Computed values

Within r2SCAN+rVV10, Cl6 I1 Os1 in C2/m, #12 is found to have an electric field gradient V$_{zz}$ at I of 194 ×10²¹ V/m², an EFG asymmetry (I) of 0.05, an absolute value of eQV_zz/h at the iodine nucleus of 3223 MHz and a highest zero-field quadrupole resonance frequency of the I nuclei of 966 MHz.
Within r2SCAN, SrMnN2 in P21/c is found to have a net magnetic moment μ of 0.00 μB per atom.
Within r2SCAN, Cm$_{5}$Ru$_{2}$O$_{12}$ in C2/m is found to have a formation energy of -2.80 eV atom⁻¹.
Within r2SCAN, perovskite-type HoRh$_{3}$B is found to have a L* of 78, a CIELAB a* of 3, a yellowness (b*) of -7 and a C*$_{ab}$ of 8.
Cu2Sc2Ge4O13 in P21/m was studied in r2SCAN+U, where its formation energy equals -2.20 eV atom⁻¹.
Within r2SCAN+rVV10, Cs$_{2}$AgCaBr$_{5}$ in Cmc2$_{1}$ is found to have a Bader volume averaged over Cs sites of 37.8 Å3, a Bader volume averaged over Ag sites of 25.5 Å3, a Bader volume averaged over Ca sites of 14.1 Å3 and a Bader volume averaged over Br sites of 41.0 Å3.
Within r2SCAN, Mg$_{2}$PtO$_{4}$ in Imma is found to have an average partial charge on magnesium by Bader partitioning of 1.75 e, an average partial charge on platinum by Bader partitioning of 1.56 e and an average partial charge on oxygen by Bader partitioning of -1.27 e.
Within r2SCAN, Rh$_{4}$Zn$_{2}$InGa in P4/mmm is found to have a C$_{11}$ of 319 GPa, a C$_{12}$ of 112 GPa, a C$_{13}$ of 151 GPa, a C$_{33}$ of 279 GPa, a C$_{44}$ of 105 GPa and a C$_{66}$ of 67.9 GPa.
PtBe$_{5}$ in F$\bar{4}$3m was studied in r2SCAN, where its formation energy equals -0.48 eV atom⁻¹.
Sc$_{6}$NiTe$_{2}$ in P$\bar{6}$2m was studied in r2SCAN, where its total m$_{s}$ (with SOC) equals 0.93 μB per formula unit.
Na2UF6 in Immm was studied in r2SCAN+U shifted to the HSE06 gap, where its lowest photon energy with direct absorption coefficient α$_{dir}$ ≥ 1 μm⁻¹ equals 4.88 eV, its calculated optical absorption onset relative to E$_{g}$ equals 1.25 eV, its lowest photon energy with direct absorption coefficient α$_{dir}$ ≥ 10 μm⁻¹ equals 6.90 eV, its optical absorption coefficient for vertical transitions at a wavelength of 589 nm equals 0.00 per μm and its ideal solar cell efficiency η (thickness L = 0.5 μm, direct absorption) equals 0.0 %.
antiperovskite Sm$_{3}$AlC was studied in r2SCAN, where its average partial charge on samarium by Bader partitioning equals 1.37 e, its average partial charge on aluminum by Bader partitioning equals -2.02 e and its average partial charge on carbon by Bader partitioning equals -2.09 e.